Simulation summary

Ag11SnP4Se16 (Cm) was studied in r2SCAN, where its computed widest gap near the Fermi level equals 0.495 eV and its computed gap between filled and empty levels equals 0.000 eV. Within HLE17, the neutral point defect V_{In} in ordered LiIn0.5Ga0.5Se2 (I-4) (simulation box of 40 atoms) (remark: doubtful) is found to have a computed widest gap near the Fermi level of 0.829 eV. Al5B20C2N23 (P1) (middle pair) was studied in PBEsol (remark: doubtful: the cell isn't fully relaxed), where its computed widest gap near the Fermi level equals 1.927 eV and its computed gap between filled and empty levels equals 0.449 eV. Ag substituting for Sr in SrPb3Te4 (Cmmm) (1 in 4) was studied in PBEsol, where its computed widest gap near the Fermi level equals 0.788 eV and its computed gap between filled and empty levels equals 0.000 eV.